AlB3N3Sb (P3m1); PBE+D3(BJ); average DOS within approximately ±0.2 eV of the Fermi level 0.109 states/eV per atom
TiTa (Cmmm), uniaxially strained by +1.2% along [100]; PBEsol+SOC; average DOS within approximately ±0.2 eV of the Fermi level 1.795 states/eV per atom; average vF 3.332 10⁵ m/s
FePtPdNi (Pmmm), -0.75% biaxial strain in the (010) plane; DFT (LDA); average DOS within approximately ±0.2 eV of the Fermi level 0.971 states/eV per atom; average vF 3.022 10⁵ m/s; spin polarization near the Fermi level -55.93 %; maximum local spin moment 3.105 μ_B; total energy per atom referenced to zero strain 1.278 meV per atom; ⟨σ∥⟩ (tension positive) -2.254 GPa
Co2MnSb (Fm-3m), at the lattice parameters of Co2MnGa; DFT-PBEsol; average DOS within approximately ±0.2 eV of the Fermi level 0.947 states/eV per atom; average vF 2.407 10⁵ m/s; spin polarization near the Fermi level -53.24 %; maximum local spin moment 3.140 μ_B
Ta2NbP3 (P-6); PW91; average DOS within approximately ±0.2 eV of the Fermi level 0.400 states/eV per atom
HfFeNO (R3m); DFT (LDA); average DOS within approximately ±0.2 eV of the Fermi level 0.518 states/eV per atom; average vF 1.932 10⁵ m/s; spin polarization near the Fermi level -99.97 %; maximum local spin moment 2.855 μ_B
MnCoS (F-43m); revPBE; average DOS within approximately ±0.2 eV of the Fermi level 0.644 states/eV per atom; average vF 2.413 10⁵ m/s; spin polarization near the Fermi level 99.80 %; maximum local spin moment 3.225 μ_B
PtAu (Pm); DFT-PBE; average DOS within approximately ±0.2 eV of the Fermi level 0.792 states/eV per atom
InAl (Cmmm); DFT (r2SCAN); average DOS within approximately ±0.2 eV of the Fermi level 0.394 states/eV per atom; average vF 14.80 10⁵ m/s
Ba3NP (Pm-3m), at the lattice parameters of Sr3NP; DFT-PBEsol (remark: doubtful); average DOS within approximately ±0.2 eV of the Fermi level 0.308 states/eV per atom
layered LiTiO2 (R-3m); DFT-PBE; average DOS within approximately ±0.2 eV of the Fermi level 0.437 states/eV per atom; average vF 3.530 10⁵ m/s
1T-vanadium ditelluride (P-3m1), at the lattice parameters of PtTe2; DFT (LDA); average DOS within approximately ±0.2 eV of the Fermi level 1.353 states/eV per atom; spin polarization near the Fermi level 69.74 %; maximum local spin moment 1.480 μ_B
FeMn2Ni (P4/mmm); DFT-PBEsol; average DOS within approximately ±0.2 eV of the Fermi level 1.317 states/eV per atom; average vF 2.730 10⁵ m/s
TaReMo2P4 (Pmm2); DFT-PBE; average DOS within approximately ±0.2 eV of the Fermi level 0.375 states/eV per atom
HfTaS2Te2, 2D sheet, biaxial in-plane strain ε = +0.5%; r2SCAN+rVV10; average DOS within approximately ±0.2 eV of the Fermi level 0.465 states/eV per atom; total energy per atom referenced to zero strain 0.333 meV per atom; avg. in-plane σ2D (tension > 0) 0.419 N/m
Nb2CN (Imm2), +0.5% equibiaxial strain in (001); DFT-PBE; average DOS within approximately ±0.2 eV of the Fermi level 0.529 states/eV per atom; average vF 3.329 10⁵ m/s; total energy per atom referenced to zero strain 1.095 meV per atom; ⟨σ∥⟩ (tension positive) 3.245 GPa
AuAg3In4 (P3m1), +2.4% uniaxial strain along [0001], other dimensions held; DFT-PBEsol; average DOS within approximately ±0.2 eV of the Fermi level 0.316 states/eV per atom; total energy per atom referenced to zero strain 4.076 meV per atom; σ_uniaxial (tensile > 0) 2.758 GPa
SbNbS4 (P-6m2); DFT (LDA); average DOS within approximately ±0.2 eV of the Fermi level 0.720 states/eV per atom
MoFeB (P-62m); vdW-DF-cx; average DOS within approximately ±0.2 eV of the Fermi level 0.555 states/eV per atom; spin polarization near the Fermi level 4.43 %; maximum local spin moment 1.097 μ_B
In (indium) (I-43d), -1% equibiaxial strain in (001); r2SCAN+D3(BJ) (remark: doubtful: the k-mesh, or the interpolation on it, may be too coarse); average DOS within approximately ±0.2 eV of the Fermi level 0.470 states/eV per atom
CsHg4As3 (P4/mmm); DFT (r2SCAN); average DOS within approximately ±0.2 eV of the Fermi level 0.268 states/eV per atom
PtNi3Al4 (P4/mmm), -1% equibiaxial strain in (100); DFT-PBE; average DOS within approximately ±0.2 eV of the Fermi level 0.391 states/eV per atom; total energy per atom referenced to zero strain 1.127 meV per atom; ⟨σ∥⟩ (tension positive) -1.345 GPa
TaHfN (P31m), on the lattice of TaNbN; DFT (LDA); average DOS within approximately ±0.2 eV of the Fermi level 0.395 states/eV per atom
BiRuO3 (R3c); DFT-PBEsol; average DOS within approximately ±0.2 eV of the Fermi level 0.660 states/eV per atom